## orthorhombic Eu3Sb4S9 in Pnma
BLYP results
remark: it relaxed far from the starting structure
Eu spin moment: 6.75 Bohr magnetons

## tetragonal EuIr2Si2 in I4/mmm
optB86b-vdW results
Eu spin moment: 6.60 Bohr magnetons

## double perovskite Ba2EuSbO6
revPBE+D3 results
Eu spin moment: 5.93 Bohr magnetons

## orthorhombic BaEu2ZnO5 in Pnma
PBE0 results
Eu spin moment: 5.90 Bohr magnetons

## perovskite europium(II) titanate in Pm-3m
HSEsol results
Eu spin moment: 6.80 Bohr magnetons

## EuO in Fm-3m
PBE0 results
Eu spin moment: 6.78 Bohr magnetons
expt.: ordered moment 6.9 μB (rock salt, for Eu)

## cubic europium in Im-3m
r2SCAN+D3 results
Eu spin moment: 7.27 Bohr magnetons
expt.: Eu (phase not stated): ordered moment 5.9 μB (for Eu, 4.2 K, neutron diffraction)

## orthorhombic EuGa2Se4 in Fddd
PBEsol results
Eu spin moment: 6.81 Bohr magnetons

## orthorhombic EuBiW2O9 in Pnma
LDA results
Eu spin moment: 5.90 Bohr magnetons

## orthorhombic EuCdGeSe4 in Ama2
rVV10 results
Eu spin moment: 6.73 Bohr magnetons

## orthorhombic LiEuPSe4 in Ama2
vdW-DF3-opt2 results
Eu spin moment: 6.73 Bohr magnetons

## EuMg2Sb2 in P-3m1
r2SCAN0 results
Eu spin moment: 6.99 Bohr magnetons